Ba2Sr3LaTe6 (space group C2/m, #12); r2SCAN+rVV10; single-crystal elastic constant C44 41.5 GPa; single-crystal elastic constant C55 18.4 GPa; single-crystal elastic constant C66 15.4 GPa; single-crystal elastic constant C15 11.6 GPa; single-crystal elastic constant C25 -6.5 GPa; single-crystal elastic constant C35 -5.0 GPa
CrP3O9 (space group C2/c, #15); r2SCAN+U; n-type DOS effective mass 13 m_0; effective density of states in the conduction band at 300 K 1.1e+21 cm⁻³; E(next same-spin CB) − E(lowest CB) 0.00 eV; valence-band hole effective mass 17 m_0; hole DOS mass m_dh 8.0 m_0; effective valence band density of states (300 K) 5.7e+20 cm⁻³